Calculated properties

When orthorhombic UAs2 in Pnma is calculated with DFT (r2SCAN), the net spin moment is 0.68 μB/atom.
When monoclinic Y2Mn2Ga2B in C2/m (-1% (100) biaxial strain) is calculated with PET-OMAD-S (machine-learned potential), the volume per atom is 16.1 Å³/atom.